Simulation summary

reaction SiHFBrI⁺(g) → SiHFBr(g) + I⁺(g) by ωB97M-V//ωB97X-D3(BJ) (remark: not checked against measurements) -> energy of dissociation at 0 K 3.64 eV
gas-phase dissociation SiCpMe⁻ (rearranged) → SiCp + CH3⁻ by ωB97M-V//ωB97X-D3(BJ) (remark: not checked against measurements) -> energy of dissociation at 0 K 3.15 eV
rearranged AlH(CF3)⁺ → Al(CF3) + H⁺ (gas phase) by ωB97M-V//ωB97X-D3(BJ) (remark: not checked against measurements) -> energy of dissociation at 0 K 9.13 eV
gas-phase elimination of an atomic hydrogen anion from ZrH3⁻ to leave ZrH2 by ωB97M-V//ωB97X-D3(BJ) (remark: not checked against measurements; a ground state's spin is unsure) -> energy of dissociation at 0 K 3.08 eV
gas-phase dissociation SnF4(PMe3)⁺ → SnF4 + PMe3⁺ by ωB97M-V//ωB97X-D3(BJ) (remark: not checked against measurements) -> energy of dissociation at 0 K 0.20 eV
gas-phase dissociation ReO3(OMe)⁻ → ReO2(OMe)⁻ + O by ωB97M-V//ωB97X-D3(BJ) (remark: not checked against measurements) -> energy of dissociation at 0 K 5.46 eV
gas-phase elimination of an atomic hydrogen anion from MoH2⁻ to leave MoH by ωB97M-V//ωB97X-D3(BJ) (remark: not checked against measurements) -> energy of dissociation at 0 K 2.69 eV
Sb(SiH3)2 + SiH3⁺ product channel in the gas-phase dissociation of Sb(SiH3)3⁺ by ωB97M-V//ωB97X-D3(BJ) (remark: not checked against measurements) -> energy of dissociation at 0 K 2.70 eV
gas-phase dissociation ZnMeF⁺ → ZnF + CH3⁺ by ωB97M-V//ωB97X-D3(BJ) (remark: not checked against measurements) -> energy of dissociation at 0 K 2.33 eV
gas-phase dissociation AlMe(iBu)⁺ → Al(iBu) + CH3⁺ by ωB97M-V//ωB97X-D3(BJ) (remark: not checked against measurements) -> energy of dissociation at 0 K 5.96 eV
the gas-phase dissociation Sn(NEtMe)2⁻ → Sn(NEtMe) + NEtMe⁻ by ωB97M-V//ωB97X-D3(BJ) (remark: not checked against measurements) -> energy of dissociation at 0 K 2.43 eV
gas-phase dissociation MoCl(OEt)⁻ → Mo(OEt)⁻ + Cl by ωB97M-V//ωB97X-D3(BJ) (remark: not checked against measurements) -> energy of dissociation at 0 K 5.02 eV
gas-phase dissociation AlF3(thf)⁻ (rearranged) → AlF2(thf)⁻ (as loosely held pieces) + F, thf: tetrahydrofuran by ωB97M-V//ωB97X-D3(BJ) (remark: not checked against measurements) -> energy of dissociation at 0 K 7.01 eV
the gas-phase dissociation TiMeCl⁻ → TiMe + Cl⁻ by ωB97M-V//ωB97X-D3(BJ) (remark: not checked against measurements; a ground state's spin is unsure) -> energy of dissociation at 0 K 2.36 eV
rearranged TaCl4(OCH2CF3)⁺ → TaCl3(OCH2CF3) + Cl⁺ (gas phase) by ωB97M-V//ωB97X-D3(BJ) (remark: not checked against measurements) -> energy of dissociation at 0 K 6.83 eV
gas-phase dissociation GeH2Me⁺ → GeHMe⁺ + H by ωB97M-V//ωB97X-D3(BJ) (remark: not checked against measurements) -> energy of dissociation at 0 K 3.42 eV
gas-phase dissociation InCl(NMe2)⁻ → In(NMe2) + Cl⁻ by ωB97M-V//ωB97X-D3(BJ) (remark: not checked against measurements) -> energy of dissociation at 0 K 1.41 eV
YCl2⁻ + NCO dissociation channel of gas-phase YCl2(NCO)⁻ by ωB97M-V//ωB97X-D3(BJ) (remark: not checked against measurements) -> energy of dissociation at 0 K 5.23 eV
gas-phase dissociation In(C5Me5)Me⁻ (rearranged) → InMe + C5Me5⁻ by ωB97M-V//ωB97X-D3(BJ) (remark: not checked against measurements; a structure keeps a stray imaginary mode) -> energy of dissociation at 0 K 1.33 eV
gas-phase dissociation SiH(OEt)⁻ → Si(OEt)⁻ + H by ωB97M-V//ωB97X-D3(BJ) (remark: not checked against measurements) -> energy of dissociation at 0 K 3.14 eV
loss of SiH3 from gas-phase Sn(SiH3)4⁺ to form Sn(SiH3)3⁺ by ωB97M-V//ωB97X-D3(BJ) (remark: not checked against measurements) -> energy of dissociation at 0 K 1.14 eV
the gas-phase dissociation MoHF3⁺ → MoF3⁺ + H by ωB97M-V//ωB97X-D3(BJ) (remark: not checked against measurements) -> energy of dissociation at 0 K 2.41 eV
the gas-phase dissociation nBuSH⁺ → CH2CH2SH + C2H5⁺, parent molecule: 1-butanethiol by ωB97M-V//ωB97X-D3(BJ) (remark: not checked against measurements) -> energy of dissociation at 0 K 2.73 eV
gas-phase elimination of an atomic hydrogen anion from TeH(SH)⁻ to leave Te(SH) by ωB97M-V//ωB97X-D3(BJ) (remark: not checked against measurements) -> energy of dissociation at 0 K 2.84 eV